{"compound": "Al at the coherent Rh(111)/Ru(0001) interface", "system": "0.75 nm² of interface per solute atom, supercell with 1:1 surface cells, rotation angle 0°, in-plane strains in Ru of -0.6% and -0.6%", "method": "RPBE", "remark": "the same calculation in r2SCAN missed its lab check; an idealized interface, with no sites tried inside the Ru; the conductor would break within itself first", "ΔW_sep per solute atom (Rice-Wang), solute on the Ru fracture surface, negative for embrittlement [eV]": 1.30}
{"compound": "Ru replacing Al at the coincidence heterointerface of NiAl(110) and the Ta-terminated (0001) face of WC-prototype TaN", "system": "Γ = 1/1.51 atoms/nm², 13:20 interface supercell, twisted by 16.1°, TaN lattice strained 1.5% and -0.6%", "method": "RPBE", "remark": "the same calculation in r2SCAN missed its lab check; an idealized interface, with no sites tried inside the TaN; the conductor would break within itself first", "change in ideal work of separation per segregant atom, Rice-Wang thermodynamic model, segregant on the NiAl fracture surface (negative if embrittling) [eV]": 1.35}
{"compound": "V at the Ru(0001)/TiN(111) coincidence interface with Ti-terminated TiN", "system": "Γ = 1/1.01 atoms/nm², 16:13 interface supercell, twisted by 13.9°, TiN lattice strained 0.3% and 0.3%", "method": "DFT-PBEsol", "remark": "the same calculation in r2SCAN missed its lab check; an idealized interface, with no sites tried inside the TiN; the conductor would break within itself first", "ΔW_sep per solute atom (Rice-Wang), solute on the Ru fracture surface, negative for embrittlement [eV]": -0.40}
{"compound": "Ca at the Σ5 (001) twist grain boundary in bcc Mo", "system": "one solute atom per 0.99 nm²", "method": "RPBE", "remark": "only its sign in r2SCAN was checked against measurements", "ΔW_sep per solute atom (Rice-Wang), as-cleaved solute site, negative for embrittlement [eV]": -2.71}
{"compound": "MnP-type NiSi with Mn substituted on Si sites at the (111) twin boundary", "system": "area per solute atom of 1.14 nm²", "method": "RPBE", "remark": "not checked against measurements; the cut leaves faces that lie above the crystal's plain ones", "ΔW_sep per solute atom (Rice-Wang), as-cleaved solute site, negative for embrittlement [eV]": -0.34}
{"compound": "Cu substituting for Ti at the Σ3 (112)[1-10] symmetric tilt grain boundary in rock-salt TiN", "system": "one solute atom per 0.88 nm²", "method": "DFT-r2SCAN", "remark": "not checked against measurements", "Rice-Wang strengthening energy per solute atom (positive = strengthening, negative = embrittling), solute in its most stable site on either fracture surface [eV]": -0.54, "solute-induced change in work of separation, with the solute at its most stable site on either fracture surface [J/m2]": -0.10, "free-surface segregation energy ΔE_seg^FS in TiN, relative to the solute on a substitutional bulk site, for the most stable site on either fracture surface (negative = segregation favored) [eV]": -1.43}
{"compound": "Ar in the symmetric tilt Σ3(111)/[11̄0] GB of fcc Cu", "system": "area per solute atom of 0.66 nm²", "method": "DFT-PBEsol", "remark": "only its sign in r2SCAN was checked against measurements", "Rice-Wang strengthening energy per solute atom (positive = strengthening, negative = embrittling), solute in its most stable site on either fracture surface [eV]": -5.87}
{"compound": "tungsten substituting for silicon at the (211) twin boundary in C11b MoSi₂", "system": "area per solute atom of 0.85 nm²", "method": "DFT-PBEsol", "remark": "not checked against measurements", "Rice-Wang strengthening energy per solute atom (positive = strengthening, negative = embrittling), solute in its most stable site on either fracture surface [eV]": 0.44}
{"compound": "Fe at the coincidence interface between Cu(111) and bcc Ta(110)", "system": "0.78 nm² of interface per solute atom, supercell with 14:10 surface cells, rotation angle 10.2°, in-plane strains in Ta of 3.1% and -2.7%", "method": "DFT-r2SCAN", "remark": "this method missed its lab check; an idealized interface, with no sites tried inside the Ta; the conductor would break within itself first", "ΔW_sep per solute atom (Rice-Wang), solute on the Cu fracture surface, negative for embrittlement [eV]": 0.29, "change in work of separation per unit area (solute on the Cu fracture surface) [J/m2]": 0.06}
{"compound": "H at the Σ3 (111)[1-10] symmetric tilt grain boundary in fcc Al", "system": "one solute atom per 0.83 nm²", "method": "DFT-r2SCAN", "remark": "only its sign was checked against measurements", "Rice-Wang strengthening energy per solute atom (positive = strengthening, negative = embrittling), solute in its most stable site on either fracture surface [eV]": -0.56, "solute-induced change in work of separation, with the solute at its most stable site on either fracture surface [J/m2]": -0.11}
{"compound": "Sb substituting for Si at the coincidence interface of tetragonal MoSi2(110) with N-terminated wurtzite AlN(000-1)", "system": "one solute atom per 0.71 nm², matched at 4:9 surface cells, rotated by 0.1°, AlN strained by -2.8% and -3.1%", "method": "DFT-r2SCAN", "remark": "this method missed its lab check; an idealized interface, with no sites tried inside the AlN; may depend strongly on the coverage; the conductor would break within itself first; the fracture surfaces are metastable", "change in ideal work of separation per segregant atom, Rice-Wang thermodynamic model, segregant on the MoSi₂ fracture surface (negative if embrittling) [eV]": -2.04, "change in work of separation per unit area, solute on the MoSi₂ fracture surface [J/m2]": -0.46}
{"compound": "Mg_Al at the Σ3 (112)[11̄0] STGB in CsCl-type RhAl", "system": "area per solute atom of 0.87 nm²", "method": "RPBE", "remark": "not checked against measurements", "Rice-Wang strengthening energy per solute atom (positive = strengthening, negative = embrittling), solute in its most stable site on either fracture surface [eV]": -0.24}
{"compound": "interstitial F at the coincidence interface of Al-terminated θ-CuAl2(001) with N-terminated WC-type TaN(0001)", "system": "one solute atom per 1.08 nm², matched at 3:15 surface cells, rotated by 15°, TaN strained by 0.1% and -3.7%", "method": "RPBE", "remark": "the same calculation in r2SCAN missed its lab check; an idealized interface, with no sites tried inside the TaN; it's nearly two separate defects in one place; the fracture surfaces are metastable; the conductor would break within itself first", "change in ideal work of separation per segregant atom, Rice-Wang thermodynamic model, segregant on the CuAl₂ fracture surface (negative if embrittling) [eV]": -0.83}
{"compound": "Cl in place of Si at the coincidence-lattice heterointerface of C54 TiSi₂(001) and body-centred cubic Ta(110)", "system": "one solute per 1.18 nm² of interface, 6:15 commensurate surface cells, twist angle 10.7°, in-plane strains of 1.6% and 0.2% in Ta, axes chosen so that a < b < c", "method": "DFT-r2SCAN", "remark": "this method missed its lab check; an idealized interface, with no sites tried inside the Ta; the conductor would break within itself first", "ΔW_sep per solute atom (Rice-Wang), solute on the Ta fracture surface, negative for embrittlement [eV]": -3.34, "change in work of separation per unit area (solute on the Ta fracture surface) [J/m2]": -0.45}
{"compound": "metastable NiAl(110)/N-terminated wurtzite AlN(0001̄) coincidence interface with Si substituting for Ni", "system": "Γ = 1/0.93 atoms/nm², 8:11 interface supercell, twisted by 12.4°, AlN lattice strained 3.7% and -2.7%", "method": "DFT-PBEsol", "remark": "the same calculation in r2SCAN missed its lab check; an idealized interface, with no sites tried inside the AlN; the clean interface may be only metastable; the conductor would break within itself first; the fracture surfaces are metastable; includes a transfer of charge that parted faces wouldn't have", "change in ideal work of separation per segregant atom, Rice-Wang thermodynamic model, segregant on the AlN fracture surface (negative if embrittling) [eV]": -3.96}
{"compound": "interstitial H at the coincidence interface of Al-terminated θ-CuAl2(001) with Ti(0001)", "system": "1.08 nm² of interface per solute atom, supercell with 3:15 surface cells, rotation angle 15°, in-plane strains in Ti of 0.1% and -3.6%", "method": "RPBE", "remark": "the same calculation in r2SCAN missed its lab check; an idealized interface, with no sites tried inside the Ti; the partner has distorted; the interface was relaxed in a higher electronic state; the conductor would break within itself first; the fracture surfaces are metastable", "change in ideal work of separation per segregant atom, Rice-Wang thermodynamic model, segregant on the CuAl₂ fracture surface (negative if embrittling) [eV]": 0.47}
{"compound": "P solute at the Mo(110)∥BLG coincidence-lattice interface", "system": "1.12 nm² per solute atom, 16:22 coincidence of surface unit cells, 6.2° in-plane rotation, strain in graphene of -0.1% and -2.6%", "method": "rev-vdW-DF2", "remark": "the same calculation in r2SCAN missed its lab check; an idealized interface, with no sites tried inside the graphene", "ΔW_sep per solute atom (Rice-Wang), solute on the Mo fracture surface, negative for embrittlement [eV]": -0.47}
{"compound": "Mg_Ni at the Σ3 (111)[11̄0] STGB in CsCl-type NiAl", "system": "area per solute atom of 0.57 nm²", "method": "DFT-PBEsol", "remark": "not checked against measurements; the fracture surfaces are metastable", "ΔW_sep per solute atom (Rice-Wang), as-cleaved solute site, negative for embrittlement [eV]": -0.93}